With r²SCAN+rVV10, we obtain for the (101) surface plane of AlCuHg₂S₄ (space group I4̄) (remark: may be polar) a surface energy σ of 0.63 J m⁻².
With r²SCAN, we obtain for As₂Zr₃ (space group Pnma) a particle elongation (Gibbs–Wulff construction) of 1.08, a Wulff shape flatness of 1.03, an area fraction of the dominant facet family in the Wulff shape of 26 %, a mean specific surface energy of the Wulff polyhedron of 1.54 J m⁻², a formation energy of a 5 nm nanoparticle of -0.956 eV atom⁻¹ and a Wulff shape sphericity Ψ of 0.95.